Simulation summary

| Crystal | Symmetry | Case | Theory | Result |
|---|---|---|---|---|
| PbB2CGe | #46 | - | DFT-PBEsol | largest Ge–ligand distance in the first coordination shell 2.227 angstrom |
| SiGe | Amm2 | +2.4% biaxial strain in the (100) plane, other dimensions held | Tersoff (force field) | lowest q = 0 optical phonon frequency ν_opt (minus sign if imaginary) 125.6 cm-1 |
| InGa2N2Sb | #156 | - | PET-OMAD-S (machine-learned potential) | formation energy from the elements -0.25 eV per atom |
| In2AlSb3 | #119 | - | PET-OMat-S (machine-learned potential) | incompressibility 40 GPa |